Compound & Space group & Case & Functional & Remark & Result \\
\hline
SrMg₂P₂O₈ & R3̄ & - & PBEsol & - & C33 68.20 GPa; C44 48.22 GPa; Hill-averaged Poisson ratio 0.218; polycrystalline longitudinal sound velocity 6.238 km/s; aggregate shear-wave velocity V_S 3.747 km/s; Θ_D (elastic) 551.4 K \\
Cs4ClBr3 & Pm-3m & on the lattice of Fr4ClBr3 & HSE06 & - & calculated lowest direct band-gap energy E_dir 5.401 eV \\
MgZn₅S₄Te₂ & Cm & - & r2SCAN & - & wavenumber of the lowest-lying optical phonon at the Brillouin zone centre (negative if imaginary) 46.12 cm⁻¹ \\
MgCdTeS & Cm & - & r2SCAN & - & ΔE_f -1.0 eV atom⁻¹ \\
Ni2SiO4 & Fd-3m & +1.5% biaxial strain in the (111) plane & PET-OMat-S (machine-learned potential) & - & ΔE vs. the undeformed cell 4.819 meV/atom; average in-plane stress (tensile positive) 5.288 GPa \\
NaAg₄Br₅ & I4/mmm & +0.8% equibiaxial strain in (001) & GFN1-xTB (tight binding) & without LO-TO splitting & maximum zone-center phonon frequency (no LO-TO splitting) 176 cm⁻¹ \\
HfV2SSe5 & P3m1 & - & r²SCAN+D3(BJ) & - & density 6.087 g cm⁻³; mean nearest-neighbour distance 2.526 Å; a-axis length 3.522 Å; c-axis lattice parameter 17.97 Å; average V-site bond length (6 nearest neighbors) 2.516 Å \\
Hf₂Mo & Cmcm & -1% [010] uniaxial strain & HSE12 & - & DOS within ~0.2 eV of E_F 0.671 states/eV per atom; ΔE vs. the undeformed cell 1.135 meV/atom; σ (uniaxial, tension positive) -1.768 GPa \\
Cd₂Mg₂STe₃ & Amm2 & - & HSE06 & - & calculated band gap E_g 1.9 eV \\
Hf₂NbGa & P4/mmm & - & HSE06 & - & wavenumber of the lowest-lying optical phonon at the Brillouin zone centre (negative if imaginary) 100.8 cm⁻¹ \\
Mg₂SnTe₃ & Immm & - & r2SCAN & - & average volume per atom 29 Å3/atom \\
SrMn2Sb2 & P-3m1 & - & PBEsol & not the ground state & net spin moment 1.3 μB/atom \\
Li2ZnGeTe4 & I-42m & - & r2SCAN & - & density 4.657 g cm⁻³; mean nearest-neighbour distance 2.645 Å; a-axis length 6.052 Å; c-axis lattice parameter 12.89 Å; average Te-site bond length (4 nearest neighbors) 2.679 Å \\
Hg₄STe₃ & Pmm2 & - & LDA & - & calculated band gap E_g 0.0 eV \\
W₂InGaO₈ & Imm2 & - & SevenNet-l3i5 (machine-learned potential) & without LO-TO splitting & maximum zone-center phonon frequency (no LO-TO splitting) 778 cm⁻¹ \\
Sb₂Ga₂S₅Se & C2 & - & HSE06 & - & calculated lowest direct band-gap energy E_dir 2.146 eV \\
InCrO2 & R-3m & +1.5% biaxial strain in the (11-20) plane, other dimensions held & HSE06 & doubtful & calculated band gap E_g 0.6 eV \\
Pb₃CaTe₄ & Cmmm & - & PBEsol & doubtful & orientationally averaged effective hole mass (harmonic average) 0.116 m0 \\
B₄PAsSb₂ & Pmm2 & pressurized to 6 GPa & HSE06 & - & calculated lowest direct band-gap energy E_dir 0.822 eV \\
RbBrF₂ & P6₃/mmc & -1% equibiaxial strain in (0001) & HISS & - & average volume per atom 27 Å3/atom \\
Ga₄TeSeS₂ & Cm & +2% equibiaxial strain in (100) & vdW-DF-C09 & - & average volume per atom 25 Å3/atom \\
CaAuH₃ & R3m & - & LDA & doubtful: it relaxed to a cell whose proportions differ from the given one's by over 8% & wavenumber of the lowest-lying optical phonon at the Brillouin zone centre (negative if imaginary) -118.7 cm⁻¹ \\
ZnSnS3 & R-3 & - & PBEsol & - & average volume per atom 21 Å3/atom \\
FeCo₂PdN & P4/mmm & +1.12% shear deformation between [110] and [001] & PBEsol & - & wavenumber of the lowest-lying optical phonon at the Brillouin zone centre (negative if imaginary) 112.9 cm⁻¹ \\